Calculated properties

- gallium arsenide (GaAs), substitutional B impurity at the Ga site complexed with a substitutional Cu impurity at the Ga site, charge -1, Cs symmetry, local vibrational mode: the 3rd highest of 3: PBEsol at r2SCAN's lattice harmonic wavenumber for a supercell of 64 lattice sites with single-k-point sampling 467 cm^-1